{"compound": "trigonal VSiC2", "space_group": "P3m1, no. 156", "method": "SevenNet-0 (machine-learned potential)", "bulk modulus B [GPa]": 193}
{"compound": "ScTiCo4", "space_group": "F-43m", "system": "Hf substituting for Ti, 1 in 4", "method": "PBE", "a-axis lattice constant [Å]": 6.796, "⟨d_NN⟩ (dopant site, 16-fold coordination) [Å]": 2.872, "ΔV/V (per-atom volumes) [%]": 1.186}
{"compound": "hexagonal Ti3B2Si", "space_group": "P63/mmc, no. 194", "system": "nitrogen replacing boron, with 25% nitrogen", "method": "PBEsol", "electronic density of states near the Fermi level (within about 0.4 eV) [states/eV per atom]": 0.471}
{"compound": "B20 PtAl", "space_group": "P213, no. 198", "system": "tin replacing aluminum, 1 of 16 replaced", "method": "r2SCAN", "electronic density of states near the Fermi level (within about 0.4 eV) [states/eV per atom]": 0.113}
{"compound": "InSb", "system": "(100) film, about 8 Å thick", "method": "PBEsol", "work function Φ [eV]": 4.47}
{"compound": "Bi2InSbS2Te4", "system": "lead replacing bismuth (site 2 of 2) in a sheet, 1 of 4 replaced", "method": "HSE06", "remark": "doubtful", "calculated largest gap near E_F [eV]": 1.109, "total magnetization of the cell [μ_B]": 0.500, "largest atomic spin magnetic moment [μ_B]": 0.061}
{"compound": "monoclinic GeSiO4", "space_group": "Pc, no. 7", "system": "neutral silicon vacancy, 24-site supercell", "method": "HSE06@PBE", "remark": "doubtful", "calculated largest gap near E_F [eV]": 2.606}
{"compound": "cubic VFeCoAl", "space_group": "F-43m, no. 216", "system": "(110) facet, 5.9 Å thick film", "method": "LDA", "⟨d_NN⟩ [Å]": 2.354, "separation of the film's two opposite outermost atomic planes [Å]": 4.391, "separation of the closest pair of atoms [Å]": 2.314}
{"compound": "stage-1 LiC6", "system": "(10-10) facet, 7.5 Å thick film", "method": "PBE+D3", "electronic density of states near the Fermi level (within about 0.2 eV) [states/eV per atom]": 0.306}
{"compound": "orthorhombic Hf2SnGeO8", "space_group": "Immm, no. 71", "system": "neutral oxygen vacancy (next to 1 Ge, 1 Hf and 1 Sn), 36-site supercell", "method": "HSE03", "calculated largest gap near E_F [eV]": 2.108, "calculated energy separation between the highest filled and lowest empty states [eV]": 2.108}
{"compound": "monoclinic Sn2S3Se", "space_group": "Cm, no. 8", "system": "two-dimensional crystal, 2L", "method": "r²SCAN+D3(BJ)", "energy of cleavage [J/m²]": 0.30}
{"compound": "rock-salt zirconium mononitride", "space_group": "Fm-3m, no. 225", "system": "carbon replacing nitrogen, 1 of 16 replaced", "method": "LDA", "electronic density of states near the Fermi level (within about 0.4 eV) [states/eV per atom]": 0.311}